Calculated properties

In2Al3Sb5 [R3m] was studied in PW91, where its calculated band gap equals 0.34 eV.